{"compound": "intermetallic Ca₂CuIn₃", "space_group": "Cm", "method": "r2SCAN meta-GGA", "net spin moment [Bohr magnetons per atom]": 0.00}
{"compound": "SbO₂F", "space_group": "Cc", "method": "r2SCAN meta-GGA", "net spin moment [Bohr magnetons per atom]": 0.00}
{"compound": "nickel manganese iridium oxide Ni₂MnIrO₈", "space_group": "Cmmm", "method": "r2SCAN meta-GGA", "net spin moment [Bohr magnetons per atom]": 0.33}
{"compound": "chalcopyrite CuGaSe₂", "method": "r2SCAN+rVV10", "net spin moment [Bohr magnetons per atom]": 0.00}
{"compound": "intermetallic Li₇Mg₂", "space_group": "P3̄1m", "method": "r2SCAN meta-GGA", "net spin moment [Bohr magnetons per atom]": 0.00}
{"compound": "KNaLaNbO₅", "space_group": "P4/nmm", "method": "r2SCAN meta-GGA", "net spin moment [Bohr magnetons per atom]": 0.00}
{"compound": "C", "space_group": "Immm", "method": "r2SCAN+rVV10", "net spin moment [Bohr magnetons per atom]": 0.00}
{"compound": "Yb4OF6", "space_group": "P42/nmc", "method": "r2SCAN meta-GGA", "remark": "the magnetic order is undecided", "net spin moment [Bohr magnetons per atom]": 0.00}
{"compound": "yttrium gold telluride Y₅AuTe₄", "space_group": "I4/m", "method": "r2SCAN+rVV10", "net spin moment [Bohr magnetons per atom]": 0.00}
{"compound": "SrBeF4", "space_group": "P21/c", "method": "r2SCAN+rVV10", "net spin moment [Bohr magnetons per atom]": 0.00}
{"compound": "Ca2BiF", "space_group": "P4/nmm", "method": "r2SCAN+rVV10", "net spin moment [Bohr magnetons per atom]": 0.00}
{"compound": "Hg₂CdSe₂S", "space_group": "Imm2", "method": "r2SCAN+rVV10", "net spin moment [Bohr magnetons per atom]": 0.00}
{"compound": "KBiO3", "space_group": "I4/mcm", "method": "r2SCAN meta-GGA", "net spin moment [Bohr magnetons per atom]": 0.00}
{"compound": "TiOBr", "space_group": "Pmmn", "method": "r2SCAN+D4", "net spin moment [Bohr magnetons per atom]": 0.00}
{"compound": "Sc₂AsSe", "space_group": "C2/m", "method": "r2SCAN meta-GGA", "net spin moment [Bohr magnetons per atom]": 0.00}
{"compound": "strontianite (SrCO3)", "space_group": "Pnma", "method": "HSE06 hybrid DFT", "net spin moment [Bohr magnetons per atom]": 0.00}